Calculated properties

## amorphous Ga-Zn oxide (Ga:Zn = 1:1), O atom (neighbours Ga at 1.84 Å (which has 4 O), Zn at 1.99 Å (3 O), Ga at 2.17 Å (5 O), Zn at 2.24 Å (3 O); 2.89 Å from the defect) at an O vacancy holding one H (charge -1; as H on metal; the missing O was bonded to 1 Ga and 2 Zn; nearest metals Ga at 1.7 Å, Zn at 2.0 Å, Zn at 2.3 Å, Zn at 2.8 Å and Ga at 3.6 Å)
LAK on r2SCAN geometries results
remark: such values missed their lab check; a learned potential made the glass; it may ionize in a larger cell; metals trap two of the electrons; the sign means little, as η is near 1
quadrupole coupling C_Q of ¹⁷O: 1.85 MHz
field-gradient asymmetry η: 1

## clean Ru(0001), band of the symmetric Mo-Cl stretch of Cl bonded to Mo and Ru (one mode per cell) at the reacting site after the step MoCl3* → MoCl2* + Cl* (earlier: MoCl5 dissociates at its bond to Cl, then the fragment gives Cl to the face), supercell cross-section 1.0 nm²
r2SCAN+rVV10 results
remark: not checked against measurements; other bonds also changed, which the equation doesn't show; the product may have lower forms
infrared intensity (per cell, field normal to the surface): 2.2 km/mol

## IGZO in P2/m, Hf–Zn complex (Hf_In–Zn_Ga), Ga and Zn ordered in rows, charge +1, spin 1/2, on the In site with 6 O at a mean 2.19 Å, about Cs symmetry, nucleus: Ga with 5 O at 1.88 to 1.99 Å, 1.94 Å from the atom with the most spin
DD-PBE0 on HSE06 geometries results
quadrupole coupling eQVzz/h of ⁶⁹Ga: 24.2 MHz
net spin on the atom (in its Voronoi cell): -0.010 electrons

## the aqueous cleavage of the Si-Si bond of SiF3-Si(SiH3)2GeH3 (a cluster model of SiGe) by HF, 3 further explicit waters, etchant at 1 mol/L, associative path
ωB97M-V/C-PCM//B3LYP-D4 results
remark: this method missed its lab check; the change with temperature is unreliable; B3LYP-D4 and ωB97M-V disagree, so the saddle may be misplaced
log10 of the Eyring rate per bond in s⁻¹ (80 °C, 1 mol/L of etchant): -5.5

## lone Ti atom adsorbed on Au(111) with both in-plane lattice constants expanded by 1.5%
r2SCAN+rVV10 results
distance to the nearest Au atom (at its lowest site): 2.54 Å
height above the clean surface's outermost atom (at its lowest site): 1.60 Å
Bader charge (at its lowest site): 1.28 e
magnitude of its Hirshfeld spin moment (at its lowest site): 1.69 μB
energy in the hcp hollow less that in the fcc hollow: -0.033 eV

## one H atom on free-standing monolayer 1H-WS2 with two S vacancies, one in each face and as close as they can be
rev-vdW-DF2 on r2SCAN+rVV10 geometries results
remark: barely checked against measurements
binding energy (at its deepest site, against the free atom, positive if bound): 2.51 eV
energy relative to ½ H2 (at its deepest site): -0.09 eV
energy relative to an adatom on the pristine sheet (at its deepest site): -1.97 eV

## SiH3CH3 adsorbed on Si-terminated CoSi2(111) precovered with 9.9 Cl per nm², 1.12 nm² cell
r2SCAN+rVV10//rev-vdW-DF2 results
remark: the same calculation in rev-vdW-DF2 missed its lab check on clean surfaces; the surface itself rearranges; the layer has a lower arrangement that the search missed; may include a further rebuilding of the surface
adsorption energy (negative if bound): -0.24 eV
change in adsorption energy from the clean surface (positive if weaker): 0.04 eV

## dinickel silicide in Pnma, Y diffusing by the vacancy mechanism, Ni sublattice, paired with V_Ni, lattice parameters b < a < c
DFT-r2SCAN results
remark: not checked against measurements; the host rearranges differently round the pair and the lone vacancy
solute-vacancy binding energy (positive if they attract): 0.58 eV

## interstitial W in amorphous LaAlO3, for q = +5, averaged over cells with only the lowest-energy site of each counted
DFT-r2SCAN results
remark: a learned potential made the glass
Bader charge of W: 2.74 e
net spin moment: 1 μB

## α-cristobalite SiO2(101) with 4.9 single silanols per nm², C atom (in C7H15N2, which has no bond to the surface; bonded to 3 H and N; one of 2 alike) of reacted N,N'-dimethyl-2,4-pentanediimine (enamine) (turned into C7H15N2 (with H from the slab, with no bond to the surface)), coverage 0.61 per nm²
r2SCAN ΔSCF on r2SCAN+rVV10 geometries results
remark: not checked against measurements; other products may be lower
core-level C 1s binding-energy shift (relative to C bonded to 3 H and N in gaseous Hnacnac, a mean over 2 such atoms): 0.63 eV
initial-state part of the C 1s shift (relative to C bonded to 3 H and N in gaseous Hnacnac, a mean over 2 such atoms): 1.25 eV
final-state (screening) part of the C 1s shift (relative to C bonded to 3 H and N in gaseous Hnacnac, a mean over 2 such atoms): -0.62 eV

## a 5-atom Pd cluster on monolayer MoSe2, lowest form found, unreacted with the surface
r2SCAN+rVV10 results
remark: this method missed its lab check
binding energy per atom against isolated adatoms (positive if bound): 0.32 eV
energy to detach one atom as an isolated adatom: 0.57 eV
binding energy per atom against free atoms (positive if bound): 2.80 eV
energy to split into adsorbed clusters of 3 and 2 atoms: 0.97 eV

## copper in Fm-3m, Al-Mo pair (Al on Cu's site and Mo on Cu's site), 108-site cell, d_pair = 4.42 Å, site-to-site distance 4.37 Å, 2 host neighbors in common
DFT-r2SCAN results
remark: this method missed its lab check on indium's pairs in Cu and Ag
binding energy (positive if they attract): 0.046 eV

## baddeleyite-type hafnium oxide, S dopant on an O site, defect charge -1, O site with CN = 3, C1 point symmetry
PBEsol at r2SCAN's lattice results
mean distance from S to 2 Hf neighbours (for the defect's S): 2.378 Å

## an O vacancy with added H near the interface of amorphous HfO2 on amorphous SiO2, 5.5 Å into the amorphous SiO2 from interface 1
DFT-r2SCAN results
remark: one site in one model; shallow levels aren't counted; the passivant doesn't stay bonded at the defect; its depth differs with its charge
stable charge with the Fermi level at the VBM of amorphous HfO2: 1 e
stable charge with the Fermi level at the CBM of amorphous HfO2: -1 e

## unsupported (100) thin film of fluorite-structured CeO2 (Fm-3m) with 6 cation layers, after adsorption of 1 HCl per 29 Å² on each of the two surfaces
r2SCAN+rVV10 results
remark: not checked against measurements; sensitive to the arrangement of H; the k-mesh can miss a band edge
electron affinity (from the bulk band edge, mean of both faces): 6.03 eV

## ordered GeSe0.75S0.25 in P-1, Te dopant on a S site, ordered phase of the alloy
DD-RSH-CAM results
only stable charge: 0.00 e

## α-phase Al2O3(0001) surface after hydroxylation, with an areal density of bridging OH of 15.3 nm⁻², reaction O-H* + O-SiH2Cl* → (O)2SiH2* + HCl (later ligand exchange; following O-H* + SiH2Cl2 → O-SiH2Cl* + HCl; the grafted Si is bonded to one O of the surface), periodic surface cell, 1.37 nm²
RPBE//r2SCAN+rVV10 results
remark: not checked against measurements
reaction energy (to the separated products, at the best site found): 0.41 eV

## Mo(acac)3 adsorbed on Mo(110) precovered with 1.1 acac per nm², 1.75 nm² cell, acac: acetylacetonate
r2SCAN+rVV10//rev-vdW-DF2 results
remark: the same calculation in rev-vdW-DF2 missed its lab check on clean surfaces; the layer rearranges into a higher form than its reference, and a lower one may exist; the search may have missed a lower arrangement of the layer
adsorption energy (negative if bound): -6.37 eV
change in adsorption energy from the clean surface (positive if weaker): 0.92 eV

## a bilayer of ZrSSe (Se-Zr-S from the bottom) on ZrSSe (S-Zr-Se from the bottom) sliding from AbC AbC to AbC BcA stacking, sites lettered from the bottom, anions in capitals
r2SCAN+rVV10 results
remark: not checked against measurements
peak interlayer shear stress (out of AbC AbC stacking): 470 MPa

## zirconium-doped wurtzite AlN (6.25% of the cation sites) with 2.08% compensating cation vacancies, (0001)-oriented film at 0% epitaxial strain, biaxial, one Al44Zr3N48 special quasirandom structure, uniform switching through the hexagonal layered (h-BN-type) phase
DFT-PBEsol results
remark: not checked against measurements
switching barrier: 292.4 meV per formula unit
energy of the reversed state relative to the start, with the dopants left in place: 0.2 meV per formula unit
spontaneous polarization (half the charge switched along c): 124.2 μC/cm²

## a-InGaO (In:Ga = 3:1), O atom (bonded to 2 In and 2 Ga; 2.28 Å from the defect) at an O vacancy (charge +2; the missing O was bonded to 3 In and 1 Ga; nearest metals In at 2.2 Å, Ga at 2.2 Å, In at 2.3 Å, In at 2.5 Å and In at 3.3 Å)
HSE06 on r2SCAN geometries results
remark: such values missed their lab check; a learned potential made the glass; the structure isn't a minimum in HSE06
quadrupole coupling C_Q of ¹⁷O: 2.28 MHz

## wurtzite ZnO in P63mc, Os on Zn's site, net spin 2 μB at charge +2 and 3 μB at charge +1, in a metastable form at charge +2
DFT-r2SCAN results
remark: a lower electronic state was found; the spin is unsure; such values missed their lab check
relaxation energy (charge +2, from the geometry of charge +1): 1.02 eV
Huang Rhys factor (charge +2, from the geometry of charge +1): 50
effective phonon energy (charge +2, along the +2/+1 configuration coordinate): 17 meV
effective phonon energy (charge +1, along the +2/+1 configuration coordinate): 19 meV

## otherwise clean InP(110) surface, reaction Ga(CH3)2* → GaCH3* + CH3* (decomposition of an adsorbed fragment; the group's CH3 moves to a surface In atom that is bonded to its site, and its Ga atom bonds to a surface P atom that is two bonds from its site) at two bonded surface atoms (In-CH3 and P-Ga(CH3)2), periodic surface cell, 1.47 nm²
transition-state theory on HSE06-D3(BJ)//r2SCAN+rVV10 results
remark: r2SCAN+rVV10 missed its lab check on barriers
log10 of the rate constant of crossing the barrier in s⁻¹ (400 °C): 6.5
log10 of the rate constant of crossing the barrier in s⁻¹ (550 °C): 7.6
log10 of the rate constant of crossing the barrier in s⁻¹ (700 °C): 8.4

## a shorted capacitor of monoclinic (P21/c) ZrO2 (001) between O-ended RuO2(100) electrodes, 8 cation planes thick, clamped to the polar phase's lattice, twofold axis a along the polar phase's long axis, rutile RuO2 strained to fit the film, abrupt single-domain model, at the narrower of its two interfaces
r2SCAN+rVV10 results
remark: not checked against measurements; an electrode reconstructed; the film reconstructed here
areal density of contacts from the film's O to the electrode's Ru: 7.5 per nm²
shortest length of contacts from the film's O to the electrode's Ru: 1.88 Å
mean length of contacts from the film's O to the electrode's Ru: 2.04 Å
areal density of contacts from the film's Zr to the electrode's O: 10.0 per nm²
shortest length of contacts from the film's Zr to the electrode's O: 2.09 Å
mean length of contacts from the film's Zr to the electrode's O: 2.24 Å

## reactant complex of the gas-phase ligand exchange TiCpCl3 + Al(CH3)3 → Ti(CH3)Cl3 + Al(CH3)2Cp, 2S+1 = 1
ωB97M-V//ωB97X-D3(BJ) results
remark: not checked against measurements
enthalpy at 298 K relative to the separated reactants: -39.4 kJ/mol

## amorphous Ga-Zn oxide (Ga:Zn = 5:1), 60 Ga atoms, defect-free, quenched sample 3
r2SCAN with semicore states results
remark: such values missed their lab check; a learned potential made the glass
mean size of the quadrupole coupling C_Q of ⁷¹Ga (over all): 19.3 MHz
mean size of the quadrupole coupling C_Q of ⁷¹Ga (over the 38 bonded to 4 O): 20.1 MHz
mean size of the quadrupole coupling C_Q of ⁷¹Ga (over the 20 bonded to 5 O): 18.4 MHz

## HfN in Fm-3m, Rh on N's site
DFT-r2SCAN results
remark: not checked against measurements
solution energy (against bulk Rh and N2): 6.13 eV

## fluorinated m-HfO2(-111) with 18.3 F/nm², reaction Hf(OCH3)3* + F* + CH3OH(g) → Hf(OCH3)4* + HF(g) at a top Hf atom (originally bonded to 6 F; already out on the surface, 6.3 Å from its lattice site), rebuilt surface structure, A_cell = 1.31 nm²
rev-vdW-DF2//r2SCAN+rVV10 results
remark: not checked against measurements; includes a rearrangement of the surface; the surface has many rebuilt forms, and lower ones may exist; the surface is metastable, as it has a lower form
reaction energy of the ligand's uptake: 0.23 eV

## diamond cubic Si in Fd-3m, B on Si's site next to Se on Si's site, net spin 0 μB at charge +1 and 1 μB at charge 0
DFT-HSE06 results
remark: such barriers missed their lab check, and real ones can be far lower
Marcus capture barrier (electron capture at charge +1): 0.47 eV

## (0001) face of beta-Si3N4 bearing 6.0 NH2 and 6.0 NH species per square nanometre, F atom (bonded to N of the surface) of reacted ClF3 (split into ClF2 (with no bond to the surface) and F (on N)), adsorbed at a surface density of 0.67 × 10¹⁴ per cm²
HSE06 ΔSCF on r2SCAN+rVV10 geometries results
remark: not checked against measurements; other products may be lower; less sure, as electrons probably drifted into a level that the hole pulls down
core-level F 1s binding-energy shift (relative to F bonded to Cl in gaseous ClF3, a mean over 3 such atoms): -2.17 eV

## amorphous 1:3:6 indium-gallium-zinc oxide, Zn atom (with a share of the trapped electrons; neighbours O at 1.94, 1.96 and 2.09 Å; nearest metal Ga at 2.43 Å; 4.21 Å from the defect) at interstitial H (charge -1; as a hydroxyl; nearest metals Ga at 2.5 Å, Zn at 2.5 Å, In at 3.0 Å, In at 3.0 Å and Ga at 3.0 Å)
HSE06 ΔSCF on r2SCAN geometries results
remark: not checked against measurements; a learned potential made the glass; it may ionize in a larger cell; metals trap two of the electrons, and in HSE06 such forms are almost never as stable as charge +1; without the cell's charged background, about 0.2 eV higher per unit of positive charge
core-level Zn 2p binding-energy shift (relative to its element's mean in the defect-free film): -0.57 eV

## a-GaZnO (Ga:Zn = 1:2), Zn atom (bonded to 4 O; 3.76 Å from the defect) at an O vacancy (charge +2; the missing O was bonded to 1 Ga and 3 Zn; nearest metals Zn at 2.1 Å, Zn at 2.3 Å, Zn at 2.5 Å, Ga at 3.1 Å and Zn at 3.3 Å)
LAK on r2SCAN geometries results
remark: such values missed their lab check; a learned potential made the glass; includes a lasting rearrangement of the glass
quadrupole coupling C_Q of ⁶⁷Zn: -11.6 MHz